Simulation summary

rhombohedral ordered In0.8Ga0.2As (R3m), (11-20) facet, 4.2 Å thick; LAK; electron affinity: 3.47 eV